Computed values

α-cristobalite SiO₂(101) slab bearing 4.9 single silanols (≡Si-OH) per square nanometer of surface, band of the O-H stretch of weakly hydrogen-bonded OH bonded to Si (the higher in wavenumber of 2 such; 4 modes per cell), computational cell 1.6 nm² in area; r2SCAN+rVV10 (remark: such values missed their lab check in r2SCAN+rVV10); intensity-weighted average harmonic wavenumber: 3770 cm^-1; harmonic wavenumber with deuterium substituted for hydrogen: 2746 cm^-1
GaN (gallium nitride), Si dopant on a Ga site adjacent to a vacant Ga site, charge -1, C1 symmetry, further mode above the host's phonon bands: the highest of 2 calculated, largest on an N with 3 Ga as neighbours; r²SCAN (remark: the defect has a further local mode, which wasn't calculated); wave number within the harmonic approximation: 782 cm^-1
bare Mo(110), band of the antisymmetric deformation of CH3 bonded to O (2 modes per cell) at the reacting site before the step OMe* → O* + CH3* (earlier: OMe is adsorbed alone), 1.1 nm² cell; rev-vdW-DF2 (remark: such values missed their lab check in r2SCAN+rVV10); intensity-weighted average harmonic wavenumber: 1423 cm^-1
4H-silicon carbide, Mg dopant on a Si site, 4H polytype, charge 0, C3v symmetry, local vibrational mode: the highest of 3, mostly of atoms other than the defect's Mg, in a phonon gap; r²SCAN (remark: its lab check passed, but had no case like this); wave number within the harmonic approximation: 711 cm^-1; harmonic frequency calculated in the 96-atom host supercell with one k-point: 692 cm^-1; harmonic frequency with ²⁶Mg replacing ²⁴Mg at the defect's Mg site: 709 cm^-1; harmonic frequency with ¹³C replacing one ¹²C atom 2.06 Å from the defect's Mg: 694 cm^-1
bare iridium (111) substrate, band of the antisymmetric N-C stretch of CH3 bonded to N (mixed with the rock of CH3 bonded to N; the lower in wavenumber of 2 such; one mode per cell) at the reacting site before the step SiMe3* → SiMe2* + Me* (earlier: SiMe3(NMe2) dissociates at its bond to NMe2), computational cell 1.0 nm² in area; GGA-PBEsol (remark: such values missed their lab check in r2SCAN+rVV10); wave number (harmonic): 986 cm^-1
β-Si₃N₄(0001) functionalized with NH₂ at 6.0/nm² and NH at 6.0/nm², band of the twist of NH2 bonded to Hf and Si (the highest in wavenumber of 3 such; one mode per cell) at the reacting site after the step N-H* + HfBr4 → N-HfBr3* + HBr, computational cell 1.5 nm² in area; r2SCAN+rVV10 (remark: such values missed their lab check in r2SCAN+rVV10; the product may have lower forms); wave number (harmonic): 951 cm^-1
hydroxylated monoclinic HfO₂(1̄11) slab carrying 2.3 bridging and 2.3 terminal OH groups per square nanometer, band of the bend of OH bonded to two Hf (the 2nd highest in wavenumber of 4 such; one mode per cell) at the reacting site after the step O-HfCl3* + H2O → O-HfCl2(OH)* + HCl (earlier: HfCl4 binds at O-H and loses Cl as HCl), computational cell 1.3 nm² in area; GGA-PBEsol (remark: such values missed their lab check in r2SCAN+rVV10; the product may have lower forms); wave number (harmonic): 735 cm^-1
otherwise H-covered Si(110), band of the antisymmetric deformation of SnH3 bonded to Si (2 modes per cell) at the reacting site after the step SnH4(g) → SnH3* + H* (at two bonded surface atoms (bare Si and bare Si)), 1.3 nm² cell; r2SCAN+rVV10 (remark: the product may have lower forms); intensity-weighted average harmonic wavenumber: 719 cm^-1; harmonic wavenumber with deuterium substituted for hydrogen: 510 cm^-1
amorphous InGaZnO₄ surface model (OH coverage = 6.9 nm⁻²), band of the O-H stretch of OH bonded to two Zn (one mode per cell) at the reacting site before the step O-H* + Si(OEt)4 → O-Si(OEt)3* + EtOH, computational cell 1.2 nm² in area; GGA-PBEsol (remark: such values missed their lab check in r2SCAN+rVV10; one small patch, and a learned potential made the glass); wave number (harmonic): 3712 cm^-1
bare ruthenium (0001) substrate, band of the up-and-down vibration of H bonded to three Ru (one mode per cell) at the reacting site after the step SiHMe3 → SiMe3* + H*, computational cell 1.0 nm² in area; rev-vdW-DF2 (remark: such values missed their lab check in r2SCAN+rVV10; the product may have lower forms); wave number (harmonic): 1168 cm^-1
OH-terminated α-Al₂O₃(0001) with 15.3 bridging OH nm⁻², band of the symmetric C-H stretch of CH3 bonded to Al (2 modes per cell) at the reacting site after the step O-SiMe3* + AlMe3 → O-AlMe2* + SiMe4 (earlier: SiMe3(NMe2) binds at O-H and loses NMe2 as HNMe2), computational cell 1.4 nm² in area; GGA-PBEsol (remark: such values missed their lab check in r2SCAN+rVV10; the product may have lower forms); intensity-weighted average harmonic wavenumber: 2918 cm^-1
wurtzite beryllium oxide, vacant O site adjacent to the H interstitial, charge -1, Cs symmetry, local vibrational mode: the highest of 3; HSE06 at r2SCAN's lattice; wave number within the harmonic approximation: 2379 cm^-1
bare Rh(111), band of the bend of CH bonded to two C and Co (mixed with the C-C stretch of CH bonded to two C and Co; the 3rd highest in wavenumber of 6 such; 2 modes per cell) at the reacting site after the step CoCp(CO)2 → Co(C5H5)(CO)* + CO*, 1.0 nm² cell; rev-vdW-DF2 (remark: such values missed their lab check in r2SCAN+rVV10; the product may have lower forms); intensity-weighted average harmonic wavenumber: 1036 cm^-1
MgO (magnesium oxide), B dopant on a Mg site adjacent to a B dopant on a Mg site, charge +2, Ci symmetry, local vibrational mode: the 5th highest of 8, mostly of atoms other than the defect's B and B; r²SCAN (remark: its lab check passed, but had no case like this); wave number within the harmonic approximation: 868 cm^-1; harmonic frequency with both ¹¹B atoms of the defect replaced by ¹⁰B: 870 cm^-1
bare Ge(001) slab with the (2×1) reconstruction, band of the Ge-B stretch of BH2 bonded to two Ge (mixed with the skeletal bend at GeH bonded to B and two Ge; the higher in wavenumber of 2 such; one mode per cell) at the reacting site after the step BH3(g) → BH2* + H* (at the two atoms of one dimer (bare Ge and bare Ge)), computational cell 2.6 nm² in area; r2SCAN+rVV10 (remark: other bonds also changed, which the equation doesn't show; the product may have lower forms); wave number (harmonic): 587 cm^-1; harmonic wavenumber with deuterium substituted for hydrogen: 496 cm^-1
2H-molybdenum disulfide (P6₃/mmc), Se dopant on a S site adjacent to the H interstitial, 2H polytype, at the measured lattice, charge +1, C3v symmetry, local vibrational mode: the 2nd highest of 2, a bend or wag of H across its bond to S, 2-fold degenerate; GGA-PBEsol; wave number within the harmonic approximation: 514 cm^-1
bare TiN(100) surface with no adsorbates, band of the Mo-O stretch of O bonded to Mo and Ti (mixed with the Ti-O stretch of O bonded to Mo and Ti; the lower in wavenumber of 2 such; one mode per cell) at the reacting site after the step MoO2Cl2 → MoO2Cl* + Cl*, computational cell 1.2 nm² in area; rev-vdW-DF2 (remark: such values missed their lab check in r2SCAN+rVV10; the product may have lower forms); wave number (harmonic): 700 cm^-1
bare monoclinic ZrO2(-111), band of the antisymmetric deformation of CH3 bonded to N (mixed with the umbrella of CH3 bonded to N; the lower in wavenumber of 2 such; one mode per cell) at the reacting site after the step SiMe3(NMe2) → SiMe3* + NMe2*, 1.3 nm² cell; GGA-PBEsol (remark: such values missed their lab check in r2SCAN+rVV10; the product may have lower forms); wave number (harmonic): 1404 cm^-1
InP (indium phosphide), P on the In site adjacent to the H interstitial, charge +1, C3v symmetry, local vibrational mode: the 7th highest of 9 found about its light atoms, mostly of atoms other than the defect's H and P, in a phonon gap; r²SCAN (remark: its lab check passed, but had no case like this; further local modes may be missing); wave number within the harmonic approximation: 260 cm^-1
rutile GeO2 (P42/mnm), Al on Ge's site next to interstitial H, charge 0, C1 symmetry, local vibrational mode: the 2nd highest of 4, a bend or wag of H across its bond to O; r²SCAN; wave number within the harmonic approximation: 1266 cm^-1; harmonic LVM frequency ω after D-for-H substitution at the defect: 922 cm^-1; harmonic wavenumber after ¹⁶O → ¹⁸O isotopic substitution of one oxygen atom 0.98 Å from the defect's hydrogen: 1264 cm^-1
bare cobalt (0001) substrate, band of the skeletal bend at CH bonded to two C and Co (mixed with the Co-C stretch of CH bonded to two C and Co; the lower in wavenumber of 2 such; one mode per cell) at the reacting site after the step aniline → NHPh* + H* (aniline dissociates at a bond to H), computational cell 0.8 nm² in area; r2SCAN+rVV10 (remark: such values missed their lab check in r2SCAN+rVV10; the product may have lower forms); wave number (harmonic): 492 cm^-1; harmonic wavenumber with deuterium substituted for hydrogen: 457 cm^-1
AlN (aluminum nitride), B dopant on an Al site adjacent to a Zr dopant on an Al site, charge -1, Cs symmetry, local vibrational mode: the 2nd highest of 2; PBEsol at r2SCAN's lattice (remark: may lie within the host's longitudinal optical band); wave number within the harmonic approximation: 939 cm^-1